Relaxed structures from a DFT study of these cases, among others:
- the reaction OH(surface) + HBr(g) → Br(surface) + H2O(g) on hydroxylated monoclinic HfO2(001), with 7.6 bridging OH per nm², after replacing 0.9 OH per nm² by Br
- the reaction OH(surface) + 1/2 Br2(g) → Br(surface) + 1/2 O2(g) + 1/2 H2(g) on hydroxylated monoclinic HfO2(001), with 7.6 bridging OH per nm², after replacing 0.9 OH per nm² by Br
- the reaction OH(surface) + HBr(g) → Br(surface) + H2O(g) on hydroxylated monoclinic HfO2(001), with 7.6 bridging OH per nm², after replacing 1.9 OH per nm² by Br
- the reaction OH(surface) + 1/2 Br2(g) → Br(surface) + 1/2 O2(g) + 1/2 H2(g) on hydroxylated monoclinic HfO2(001), with 7.6 bridging OH per nm², after replacing 1.9 OH per nm² by Br
- the reaction OH(surface) + HBr(g) → Br(surface) + H2O(g) on hydroxylated monoclinic HfO2(001), with 7.6 bridging OH per nm², after replacing 3.8 OH per nm² by Br
- the reaction OH(surface) + 1/2 Br2(g) → Br(surface) + 1/2 O2(g) + 1/2 H2(g) on hydroxylated monoclinic HfO2(001), with 7.6 bridging OH per nm², after replacing 3.8 OH per nm² by Br
- the reaction OH(surface) + HBr(g) → Br(surface) + H2O(g) on hydroxylated monoclinic HfO2(001), with 7.6 bridging OH per nm², after replacing 5.7 OH per nm² by Br
- the reaction OH(surface) + 1/2 Br2(g) → Br(surface) + 1/2 O2(g) + 1/2 H2(g) on hydroxylated monoclinic HfO2(001), with 7.6 bridging OH per nm², after replacing 5.7 OH per nm² by Br

They can include metastable forms and reference structures, such as a clean host or a free molecule. Learned potentials proposed many of the starting structures, and made any amorphous part.

The surface at one coverage (BrH15Hf32O71), relaxed in r2SCAN+rVV10 with the first 36 atoms held:
119
Lattice="10.179 0 0 0 10.3684 0 0 0 31" pbc="T T F"
H 3.292 1.962 2
H 8.381 1.962 2.001
H 3.289 7.146 2
H 8.379 7.145 2
O 3.831 1.323 2.473
O 8.92 1.323 2.473
O 3.829 6.508 2.472
O 8.919 6.507 2.472
H 0.565 0.193 2.641
H 5.654 0.192 2.641
H 0.564 5.377 2.64
H 5.653 5.374 2.643
O 4.339 3.886 2.775
O 9.429 3.885 2.775
O 4.34 9.069 2.774
O 9.429 9.069 2.774
O 1.188 0.791 3.1
O 6.277 0.791 3.099
O 1.187 5.975 3.099
O 6.276 5.973 3.1
Hf 2.993 4.966 3.691
Hf 8.083 4.966 3.691
Hf 2.994 10.15 3.691
Hf 8.083 10.15 3.691
Hf 5.069 2.405 3.925
Hf 10.159 2.406 3.925
Hf 5.069 7.59 3.924
Hf 10.158 7.59 3.924
O 1.733 3.438 4.218
O 6.823 3.437 4.218
O 1.733 8.621 4.218
O 6.823 8.621 4.218
O 3.591 1.225 5.029
O 8.681 1.225 5.029
O 3.591 6.409 5.028
O 8.681 6.409 5.028
O 4.032 3.887 5.311
O 9.12 3.88 5.322
O 4.029 9.064 5.316
O 9.126 9.072 5.312
O 0.821 1.639 5.82
O 5.904 1.647 5.834
O 0.823 6.816 5.82
O 5.903 6.834 5.833
Hf 2.453 2.781 6.196
Hf 7.548 2.771 6.212
Hf 2.456 7.959 6.211
Hf 7.553 7.957 6.195
Hf 4.709 0.208 6.646
Hf 9.794 0.228 6.657
Hf 4.702 5.405 6.651
Hf 9.794 5.399 6.652
O 6.405 4.281 6.929
O 6.398 9.448 6.932
O 1.283 4.239 6.97
O 1.302 9.45 6.951
O 3.127 1.332 7.596
O 8.223 1.339 7.613
O 3.138 6.519 7.604
O 8.232 6.521 7.588
O 3.603 3.849 7.871
O 8.706 3.857 7.93
O 3.628 9.031 7.904
O 8.719 9.046 7.877
O 0.389 0.946 8.513
O 5.448 0.884 8.507
O 0.405 6.13 8.478
O 5.456 6.079 8.527
Hf 2.074 4.985 8.836
Hf 7.141 4.952 8.826
Hf 7.135 10.117 8.836
Hf 2.079 10.155 8.843
Hf 4.215 2.35 9.225
Hf 9.401 7.591 9.22
Hf 9.355 2.369 9.305
Hf 4.301 7.578 9.297
O 5.928 3.472 9.535
O 6.008 8.631 9.606
O 0.907 8.702 9.606
O 0.785 3.619 9.699
O 7.861 6.449 10.136
O 7.803 1.206 10.205
O 2.703 1.261 10.208
O 2.778 6.452 10.208
O 3.164 3.933 10.441
O 3.225 9.141 10.507
O 8.32 9.066 10.465
O 8.2 3.9 10.578
O 5.002 1.653 11.101
O 0.041 6.865 11.123
O 10.105 1.695 11.189
O 5.087 6.856 11.256
Hf 6.58 2.808 11.429
Hf 6.836 7.87 11.54
Hf 1.666 8.051 11.525
Hf 1.499 2.948 11.599
Hf 9.012 5.433 11.728
Hf 8.938 0.128 11.79
Hf 3.923 5.264 11.795
Hf 3.767 0.255 11.885
O 5.593 9.489 12.138
O 5.618 4.276 12.24
O 0.42 9.496 12.225
O 0.291 4.278 12.443
H 1.423 0.521 12.731
O 2.096 1.246 12.745
O 7.763 6.514 12.744
O 7.743 1.641 12.802
O 2.38 6.392 12.781
O 2.956 3.783 12.985
O 2.949 8.991 12.971
H 5.936 9.79 12.995
H 1.746 5.73 13.106
O 7.895 9.169 13.078
H 7.259 1.429 13.618
H 3.441 3.18 13.571
H 8.402 8.549 13.613
H 2.795 8.976 13.917
Br 4.83 1.216 14.296

The surface at one coverage (Br2H14Hf32O70), relaxed in r2SCAN+rVV10 with the first 36 atoms held:
118
Lattice="10.179 0 0 0 10.3684 0 0 0 31" pbc="T T F"
H 3.292 1.962 2
H 8.381 1.962 2.001
H 3.289 7.146 2
H 8.379 7.145 2
O 3.831 1.323 2.473
O 8.92 1.323 2.473
O 3.829 6.508 2.472
O 8.919 6.507 2.472
H 0.565 0.193 2.641
H 5.654 0.192 2.641
H 0.564 5.377 2.64
H 5.653 5.374 2.643
O 4.339 3.886 2.775
O 9.429 3.885 2.775
O 4.34 9.069 2.774
O 9.429 9.069 2.774
O 1.188 0.791 3.1
O 6.277 0.791 3.099
O 1.187 5.975 3.099
O 6.276 5.973 3.1
Hf 2.993 4.966 3.691
Hf 8.083 4.966 3.691
Hf 2.994 10.15 3.691
Hf 8.083 10.15 3.691
Hf 5.069 2.405 3.925
Hf 10.159 2.406 3.925
Hf 5.069 7.59 3.924
Hf 10.158 7.59 3.924
O 1.733 3.438 4.218
O 6.823 3.437 4.218
O 1.733 8.621 4.218
O 6.823 8.621 4.218
O 3.591 1.225 5.029
O 8.681 1.225 5.029
O 3.591 6.409 5.028
O 8.681 6.409 5.028
O 4.033 3.887 5.319
O 9.131 3.886 5.297
O 4.033 9.071 5.319
O 9.13 9.07 5.297
O 0.804 1.671 5.85
O 0.804 6.855 5.849
O 5.887 1.67 5.856
O 5.887 6.855 5.856
Hf 2.462 2.779 6.21
Hf 7.55 2.782 6.193
Hf 2.462 7.963 6.21
Hf 7.55 7.966 6.192
Hf 9.807 0.201 6.641
Hf 9.807 5.385 6.64
Hf 4.7 0.215 6.656
Hf 4.7 5.4 6.656
O 1.348 4.31 6.905
O 6.413 4.308 6.896
O 1.348 9.493 6.906
O 6.413 9.491 6.897
O 3.129 1.34 7.618
O 8.224 1.324 7.591
O 3.129 6.524 7.617
O 8.224 6.509 7.591
O 8.714 3.832 7.839
O 8.714 9.016 7.84
O 3.632 3.847 7.92
O 3.632 9.031 7.92
O 0.357 0.852 8.535
O 0.357 6.037 8.535
O 5.423 0.846 8.557
O 5.423 6.031 8.558
Hf 2.089 4.976 8.84
Hf 7.15 4.954 8.808
Hf 7.15 10.137 8.808
Hf 2.089 10.161 8.84
Hf 9.335 2.354 9.207
Hf 9.335 7.538 9.208
Hf 4.288 2.379 9.292
Hf 4.287 7.564 9.292
O 0.907 3.437 9.485
O 6.048 3.391 9.49
O 0.907 8.621 9.486
O 6.047 8.575 9.492
O 2.747 1.239 10.223
O 7.831 1.23 10.179
O 2.748 6.423 10.222
O 7.83 6.415 10.18
O 8.33 3.916 10.394
O 8.329 9.1 10.394
O 3.193 3.934 10.571
O 3.193 9.118 10.572
O 10.084 1.731 11.183
O 5.059 1.779 11.229
O 10.084 6.916 11.182
O 5.055 6.965 11.233
Hf 1.526 2.87 11.409
Hf 1.526 8.056 11.411
Hf 6.751 2.876 11.479
Hf 6.75 8.06 11.48
Hf 8.991 0.106 11.748
Hf 8.993 5.29 11.747
Hf 3.95 0.217 11.835
Hf 3.95 5.401 11.835
O 5.674 4.45 11.943
O 5.675 9.636 11.946
O 0.55 4.374 12.168
O 0.546 9.559 12.167
O 2.623 1.717 12.74
O 2.599 6.877 12.737
O 7.587 1.317 12.809
O 7.59 6.501 12.809
O 8.04 3.869 12.982
O 8.038 9.053 12.983
H 6.969 0.674 13.191
H 6.974 5.86 13.197
H 8.504 3.239 13.537
H 8.506 8.421 13.534
H 2.73 1.916 13.677
H 2.683 7.04 13.683
Br 3.531 4.436 14.245
Br 3.504 9.593 14.223

The surface at one coverage (Br2H14Hf32O70), relaxed in r2SCAN+rVV10 with the first 36 atoms held:
118
Lattice="10.179 0 0 0 10.3684 0 0 0 31" pbc="T T F"
H 3.292 1.962 2
H 8.381 1.962 2.001
H 3.289 7.146 2
H 8.379 7.145 2
O 3.831 1.323 2.473
O 8.92 1.323 2.473
O 3.829 6.508 2.472
O 8.919 6.507 2.472
H 0.565 0.193 2.641
H 5.654 0.192 2.641
H 0.564 5.377 2.64
H 5.653 5.374 2.643
O 4.339 3.886 2.775
O 9.429 3.885 2.775
O 4.34 9.069 2.774
O 9.429 9.069 2.774
O 1.188 0.791 3.1
O 6.277 0.791 3.099
O 1.187 5.975 3.099
O 6.276 5.973 3.1
Hf 2.993 4.966 3.691
Hf 8.083 4.966 3.691
Hf 2.994 10.15 3.691
Hf 8.083 10.15 3.691
Hf 5.069 2.405 3.925
Hf 10.159 2.406 3.925
Hf 5.069 7.59 3.924
Hf 10.158 7.59 3.924
O 1.733 3.438 4.218
O 6.823 3.437 4.218
O 1.733 8.621 4.218
O 6.823 8.621 4.218
O 3.591 1.225 5.029
O 8.681 1.225 5.029
O 3.591 6.409 5.028
O 8.681 6.409 5.028
O 4.036 3.886 5.318
O 9.126 3.886 5.318
O 4.034 9.067 5.306
O 9.123 9.068 5.306
O 0.809 1.66 5.84
O 5.899 1.66 5.84
O 0.806 6.847 5.842
O 5.895 6.848 5.842
Hf 2.453 2.788 6.205
Hf 7.543 2.788 6.205
Hf 2.466 7.956 6.2
Hf 7.555 7.956 6.2
Hf 4.703 0.211 6.642
Hf 9.793 0.211 6.642
Hf 4.715 5.398 6.654
Hf 9.805 5.398 6.654
O 1.34 4.314 6.906
O 6.429 4.314 6.906
O 1.315 9.463 6.913
O 6.405 9.463 6.913
O 3.129 1.34 7.601
O 8.219 1.34 7.601
O 3.138 6.517 7.612
O 8.228 6.517 7.612
O 3.63 3.857 7.908
O 8.719 3.857 7.908
O 3.621 9.023 7.878
O 8.711 9.023 7.878
O 0.352 0.873 8.508
O 5.441 0.873 8.508
O 0.376 6.072 8.534
O 5.465 6.071 8.534
Hf 2.085 4.986 8.846
Hf 7.174 4.986 8.846
Hf 2.061 10.134 8.808
Hf 7.15 10.134 8.808
Hf 4.258 2.357 9.241
Hf 9.347 2.357 9.241
Hf 4.269 7.554 9.274
Hf 9.358 7.554 9.274
O 0.932 3.419 9.46
O 6.021 3.419 9.461
O 0.879 8.679 9.579
O 5.969 8.678 9.578
O 2.712 1.22 10.189
O 7.802 1.22 10.189
O 2.772 6.412 10.215
O 7.862 6.412 10.215
O 3.191 9.095 10.465
O 8.28 9.095 10.465
O 3.24 3.901 10.566
O 8.33 3.901 10.566
O 5.048 1.688 11.138
O 10.137 1.688 11.139
O 5.075 6.905 11.198
O 10.164 6.905 11.198
Hf 1.555 2.835 11.382
Hf 6.644 2.836 11.382
Hf 1.592 8.126 11.523
Hf 6.682 8.126 11.523
Hf 3.838 0.162 11.794
Hf 8.927 0.162 11.794
Hf 3.985 5.364 11.831
Hf 9.075 5.363 11.832
O 0.634 4.385 12.052
O 5.722 4.385 12.053
O 0.325 9.49 12.216
O 5.415 9.49 12.215
O 2.565 6.695 12.725
O 7.655 6.694 12.725
O 2.679 1.713 12.794
O 7.769 1.714 12.795
O 2.688 9.347 13.061
O 7.777 9.346 13.061
H 3.016 2.264 13.527
H 8.106 2.265 13.527
H 1.985 9.837 13.503
H 7.074 9.836 13.502
H 2.561 6.745 13.686
H 7.651 6.746 13.686
Br 3.577 4.352 14.28
Br 8.67 4.352 14.281

The surface at one coverage (Br4H12Hf32O68), relaxed in r2SCAN+rVV10 with the first 36 atoms held:
116
Lattice="10.179 0 0 0 10.3684 0 0 0 31" pbc="T T F"
H 3.292 1.962 2
H 8.381 1.962 2.001
H 3.289 7.146 2
H 8.379 7.145 2
O 3.831 1.323 2.473
O 8.92 1.323 2.473
O 3.829 6.508 2.472
O 8.919 6.507 2.472
H 0.565 0.193 2.641
H 5.654 0.192 2.641
H 0.564 5.377 2.64
H 5.653 5.374 2.643
O 4.339 3.886 2.775
O 9.429 3.885 2.775
O 4.34 9.069 2.774
O 9.429 9.069 2.774
O 1.188 0.791 3.1
O 6.277 0.791 3.099
O 1.187 5.975 3.099
O 6.276 5.973 3.1
Hf 2.993 4.966 3.691
Hf 8.083 4.966 3.691
Hf 2.994 10.15 3.691
Hf 8.083 10.15 3.691
Hf 5.069 2.405 3.925
Hf 10.159 2.406 3.925
Hf 5.069 7.59 3.924
Hf 10.158 7.59 3.924
O 1.733 3.438 4.218
O 6.823 3.437 4.218
O 1.733 8.621 4.218
O 6.823 8.621 4.218
O 3.591 1.225 5.029
O 8.681 1.225 5.029
O 3.591 6.409 5.028
O 8.681 6.409 5.028
O 4.033 3.879 5.323
O 9.123 3.879 5.324
O 4.036 9.069 5.301
O 9.126 9.069 5.301
O 0.813 1.656 5.832
O 5.902 1.656 5.831
O 0.813 6.835 5.832
O 5.902 6.835 5.832
Hf 2.451 2.782 6.21
Hf 7.541 2.782 6.21
Hf 2.462 7.964 6.194
Hf 7.552 7.964 6.194
Hf 4.702 0.218 6.646
Hf 9.791 0.218 6.645
Hf 4.722 5.391 6.648
Hf 9.812 5.391 6.648
O 1.331 4.283 6.934
O 6.421 4.283 6.934
O 1.308 9.469 6.915
O 6.397 9.469 6.915
O 3.118 1.343 7.627
O 8.208 1.343 7.627
O 3.148 6.513 7.593
O 8.238 6.513 7.594
O 3.617 9.037 7.85
O 8.707 9.037 7.85
O 3.621 3.853 7.935
O 8.71 3.853 7.935
O 0.353 0.904 8.507
O 5.443 0.904 8.507
O 0.398 6.077 8.496
O 5.487 6.077 8.496
Hf 2.055 10.142 8.823
Hf 7.144 10.142 8.823
Hf 2.094 4.989 8.861
Hf 7.184 4.989 8.861
Hf 4.289 7.559 9.207
Hf 9.378 7.559 9.207
Hf 4.22 2.345 9.283
Hf 9.31 2.345 9.283
O 0.855 3.494 9.545
O 5.945 3.494 9.545
O 0.919 8.64 9.538
O 6.008 8.64 9.538
O 2.779 6.465 10.175
O 7.868 6.465 10.176
O 2.698 1.22 10.266
O 7.788 1.22 10.266
O 3.233 9.099 10.401
O 8.323 9.099 10.401
O 3.171 3.932 10.622
O 8.261 3.932 10.622
O 5.062 1.596 11.107
O 10.152 1.596 11.107
O 5.084 6.863 11.105
O 10.174 6.863 11.104
Hf 1.507 2.827 11.381
Hf 6.597 2.827 11.381
Hf 1.686 7.989 11.472
Hf 6.775 7.989 11.473
Hf 3.962 0.01 11.806
Hf 9.051 0.01 11.806
Hf 4.047 5.431 11.915
Hf 9.137 5.431 11.915
O 0.539 9.486 12.1
O 5.628 9.486 12.101
O 0.411 4.14 12.257
O 5.501 4.14 12.256
O 2.257 6.267 12.613
O 7.347 6.268 12.615
O 2.991 8.907 12.955
O 8.08 8.908 12.956
Br 2.83 1.846 13.53
Br 7.92 1.847 13.53
H 1.869 6.157 13.498
H 6.959 6.157 13.5
H 3.47 8.329 13.574
H 8.561 8.33 13.574
Br 4.677 6.305 14.387
Br 9.773 6.308 14.385

The surface at one coverage (Br4H12Hf32O68), relaxed in r2SCAN+rVV10 with the first 36 atoms held:
116
Lattice="10.179 0 0 0 10.3684 0 0 0 31" pbc="T T F"
H 3.292 1.962 2
H 8.381 1.962 2.001
H 3.289 7.146 2
H 8.379 7.145 2
O 3.831 1.323 2.473
O 8.92 1.323 2.473
O 3.829 6.508 2.472
O 8.919 6.507 2.472
H 0.565 0.193 2.641
H 5.654 0.192 2.641
H 0.564 5.377 2.64
H 5.653 5.374 2.643
O 4.339 3.886 2.775
O 9.429 3.885 2.775
O 4.34 9.069 2.774
O 9.429 9.069 2.774
O 1.188 0.791 3.1
O 6.277 0.791 3.099
O 1.187 5.975 3.099
O 6.276 5.973 3.1
Hf 2.993 4.966 3.691
Hf 8.083 4.966 3.691
Hf 2.994 10.15 3.691
Hf 8.083 10.15 3.691
Hf 5.069 2.405 3.925
Hf 10.159 2.406 3.925
Hf 5.069 7.59 3.924
Hf 10.158 7.59 3.924
O 1.733 3.438 4.218
O 6.823 3.437 4.218
O 1.733 8.621 4.218
O 6.823 8.621 4.218
O 3.591 1.225 5.029
O 8.681 1.225 5.029
O 3.591 6.409 5.028
O 8.681 6.409 5.028
O 4.038 3.885 5.31
O 9.127 3.885 5.31
O 4.038 9.069 5.309
O 9.128 9.069 5.309
O 0.797 1.681 5.856
O 5.885 1.682 5.857
O 0.797 6.864 5.856
O 5.886 6.866 5.857
Hf 2.46 2.783 6.202
Hf 7.55 2.784 6.202
Hf 2.46 7.969 6.202
Hf 7.549 7.969 6.202
Hf 4.713 0.208 6.646
Hf 9.802 0.207 6.645
Hf 4.712 5.391 6.645
Hf 9.802 5.392 6.645
O 1.349 4.324 6.887
O 6.439 4.325 6.886
O 1.351 9.513 6.883
O 6.442 9.515 6.882
O 3.136 1.338 7.605
O 8.225 1.338 7.605
O 3.135 6.522 7.604
O 8.225 6.521 7.604
O 3.631 3.847 7.891
O 8.72 3.846 7.89
O 3.631 9.032 7.888
O 8.721 9.032 7.887
O 0.345 0.835 8.543
O 5.433 0.832 8.546
O 0.345 6.018 8.54
O 5.432 6.014 8.542
Hf 2.077 4.964 8.828
Hf 7.166 4.964 8.827
Hf 2.08 10.154 8.827
Hf 7.17 10.153 8.827
Hf 4.265 2.359 9.24
Hf 9.353 2.358 9.24
Hf 4.264 7.542 9.234
Hf 9.354 7.542 9.235
O 0.963 3.379 9.443
O 6.054 3.377 9.44
O 0.965 8.563 9.429
O 6.058 8.556 9.424
O 2.757 1.219 10.196
O 7.845 1.219 10.197
O 2.754 6.401 10.196
O 7.844 6.4 10.196
O 3.247 3.909 10.539
O 8.338 3.909 10.539
O 3.252 9.093 10.537
O 8.344 9.093 10.535
O 10.128 1.746 11.165
O 5.037 1.753 11.166
O 5.04 6.93 11.153
O 10.132 6.926 11.15
Hf 1.585 2.858 11.399
Hf 6.676 2.86 11.399
Hf 1.585 8.037 11.382
Hf 6.675 8.036 11.378
Hf 3.979 0.174 11.82
Hf 9.064 0.172 11.823
Hf 3.968 5.361 11.819
Hf 9.057 5.361 11.821
O 0.64 4.444 11.988
O 5.733 4.45 11.982
O 0.652 9.621 11.985
O 5.75 9.629 11.968
O 2.612 1.607 12.706
O 7.705 1.611 12.707
O 2.655 6.848 12.712
O 7.749 6.853 12.709
H 2.638 1.713 13.664
H 7.731 1.719 13.664
H 2.714 7.007 13.661
H 7.819 7.036 13.654
Br 3.402 4.283 14.122
Br 8.482 4.285 14.122
Br 3.512 9.518 14.174
Br 8.572 9.517 14.178

The surface at one coverage (Br6H10Hf32O66), relaxed in r2SCAN+rVV10 with the first 36 atoms held:
114
Lattice="10.179 0 0 0 10.3684 0 0 0 31" pbc="T T F"
H 3.292 1.962 2
H 8.381 1.962 2.001
H 3.289 7.146 2
H 8.379 7.145 2
O 3.831 1.323 2.473
O 8.92 1.323 2.473
O 3.829 6.508 2.472
O 8.919 6.507 2.472
H 0.565 0.193 2.641
H 5.654 0.192 2.641
H 0.564 5.377 2.64
H 5.653 5.374 2.643
O 4.339 3.886 2.775
O 9.429 3.885 2.775
O 4.34 9.069 2.774
O 9.429 9.069 2.774
O 1.188 0.791 3.1
O 6.277 0.791 3.099
O 1.187 5.975 3.099
O 6.276 5.973 3.1
Hf 2.993 4.966 3.691
Hf 8.083 4.966 3.691
Hf 2.994 10.15 3.691
Hf 8.083 10.15 3.691
Hf 5.069 2.405 3.925
Hf 10.159 2.406 3.925
Hf 5.069 7.59 3.924
Hf 10.158 7.59 3.924
O 1.733 3.438 4.218
O 6.823 3.437 4.218
O 1.733 8.621 4.218
O 6.823 8.621 4.218
O 3.591 1.225 5.029
O 8.681 1.225 5.029
O 3.591 6.409 5.028
O 8.681 6.409 5.028
O 4.042 3.883 5.305
O 9.131 3.884 5.306
O 4.037 9.07 5.308
O 9.126 9.07 5.308
O 0.797 1.679 5.86
O 5.888 1.676 5.858
O 0.795 6.87 5.855
O 5.886 6.868 5.853
Hf 2.459 2.788 6.202
Hf 7.548 2.787 6.202
Hf 2.462 7.966 6.2
Hf 7.551 7.965 6.199
Hf 4.708 0.208 6.648
Hf 9.798 0.208 6.649
Hf 4.721 5.388 6.641
Hf 9.81 5.387 6.641
O 1.365 4.344 6.869
O 6.453 4.34 6.871
O 1.338 9.495 6.9
O 6.425 9.492 6.902
O 3.124 1.338 7.622
O 8.214 1.338 7.621
O 3.142 6.519 7.6
O 8.232 6.519 7.599
O 3.636 3.848 7.873
O 8.725 3.848 7.874
O 3.625 9.03 7.883
O 8.714 9.03 7.882
O 0.335 0.825 8.539
O 5.428 0.83 8.534
O 0.349 6.013 8.547
O 5.441 6.018 8.543
Hf 2.101 4.987 8.825
Hf 7.191 4.988 8.825
Hf 2.06 10.126 8.838
Hf 7.15 10.125 8.838
Hf 4.248 2.359 9.226
Hf 9.337 2.36 9.225
Hf 4.276 7.548 9.231
Hf 9.366 7.548 9.23
O 0.96 3.37 9.37
O 6.044 3.378 9.378
O 0.968 8.552 9.476
O 6.051 8.56 9.485
O 2.741 1.2 10.249
O 7.829 1.2 10.248
O 2.747 6.447 10.187
O 7.838 6.448 10.185
O 3.229 3.934 10.511
O 8.316 3.934 10.514
O 3.248 9.083 10.507
O 8.334 9.084 10.503
O 5.064 1.68 11.088
O 10.147 1.693 11.09
O 5.013 6.945 11.173
O 10.098 6.955 11.177
Hf 1.576 2.836 11.286
Hf 6.663 2.837 11.29
Hf 1.647 7.977 11.45
Hf 6.737 7.975 11.454
Hf 4.012 0.116 11.789
Hf 9.102 0.119 11.781
O 0.574 4.311 11.931
Hf 4.02 5.403 11.89
Hf 9.112 5.405 11.888
O 0.615 9.603 11.939
O 5.651 4.298 11.95
O 5.697 9.587 11.968
O 2.27 6.377 12.643
O 7.355 6.367 12.639
Br 2.964 2.189 13.44
Br 8.045 2.171 13.443
H 2.123 6.327 13.598
H 7.185 6.3 13.589
Br 3.026 9.095 13.771
Br 8.152 9.077 13.764
Br 4.508 5.583 14.449
Br 9.596 5.556 14.445

The surface at one coverage (Br8H8Hf32O64), relaxed in r2SCAN+rVV10 with the first 36 atoms held:
112
Lattice="10.179 0 0 0 10.3684 0 0 0 31" pbc="T T F"
H 3.292 1.962 2
H 8.381 1.962 2.001
H 3.289 7.146 2
H 8.379 7.145 2
O 3.831 1.323 2.473
O 8.92 1.323 2.473
O 3.829 6.508 2.472
O 8.919 6.507 2.472
H 0.565 0.193 2.641
H 5.654 0.192 2.641
H 0.564 5.377 2.64
H 5.653 5.374 2.643
O 4.339 3.886 2.775
O 9.429 3.885 2.775
O 4.34 9.069 2.774
O 9.429 9.069 2.774
O 1.188 0.791 3.1
O 6.277 0.791 3.099
O 1.187 5.975 3.099
O 6.276 5.973 3.1
Hf 2.993 4.966 3.691
Hf 8.083 4.966 3.691
Hf 2.994 10.15 3.691
Hf 8.083 10.15 3.691
Hf 5.069 2.405 3.925
Hf 10.159 2.406 3.925
Hf 5.069 7.59 3.924
Hf 10.158 7.59 3.924
O 1.733 3.438 4.218
O 6.823 3.437 4.218
O 1.733 8.621 4.218
O 6.823 8.621 4.218
O 3.591 1.225 5.029
O 8.681 1.225 5.029
O 3.591 6.409 5.028
O 8.681 6.409 5.028
O 4.046 3.885 5.282
O 9.14 3.89 5.291
O 4.051 9.074 5.29
O 9.135 9.069 5.282
O 0.768 1.735 5.903
O 5.856 1.733 5.913
O 0.767 6.917 5.913
O 5.858 6.919 5.902
Hf 2.463 2.792 6.201
Hf 7.558 2.789 6.206
Hf 2.468 7.973 6.206
Hf 7.553 7.976 6.2
Hf 4.725 0.187 6.645
Hf 9.812 0.181 6.621
Hf 4.723 5.366 6.62
Hf 9.814 5.371 6.645
O 1.398 4.392 6.843
O 6.504 4.404 6.823
O 1.415 9.589 6.823
O 6.487 9.576 6.843
O 3.139 1.333 7.636
O 8.248 1.327 7.605
O 3.158 6.511 7.605
O 8.229 6.517 7.635
O 3.662 3.837 7.807
O 8.743 3.847 7.82
O 3.654 9.031 7.82
O 8.751 9.021 7.806
O 0.319 0.697 8.577
O 5.376 0.69 8.639
O 0.287 5.874 8.64
O 5.408 5.881 8.576
Hf 2.104 4.942 8.844
Hf 7.186 4.96 8.819
Hf 2.097 10.144 8.819
Hf 7.194 10.126 8.844
Hf 9.464 2.374 9.121
Hf 4.375 7.558 9.121
Hf 4.297 2.394 9.161
O 1.167 3.186 9.239
O 6.199 3.188 9.181
Hf 9.387 7.578 9.161
O 1.111 8.371 9.18
O 6.256 8.372 9.239
O 7.94 1.22 10.218
O 2.85 6.405 10.218
O 2.813 1.224 10.3
O 7.902 6.408 10.299
O 3.379 3.923 10.397
O 8.454 3.897 10.398
O 3.365 9.081 10.399
O 8.468 9.107 10.396
O 10.145 1.916 11.021
O 5.056 7.1 11.021
O 5.05 1.886 11.126
O 10.139 7.071 11.125
Hf 6.798 2.788 11.18
Hf 1.709 7.972 11.179
Hf 1.744 2.771 11.37
O 0.956 4.572 11.432
O 5.981 4.556 11.413
Hf 6.834 7.955 11.37
O 0.892 9.741 11.41
O 6.045 9.756 11.433
Hf 4.284 0.121 11.59
Hf 9.374 5.305 11.589
Hf 9.322 0.208 11.685
Hf 4.232 5.392 11.686
Br 7.572 1.733 13.41
Br 2.482 6.919 13.411
Br 3.473 3.553 13.467
Br 8.564 8.736 13.466
Br 0.87 1.477 13.655
Br 5.958 6.665 13.656
Br 9.084 5.01 14.022
Br 3.998 10.194 14.024
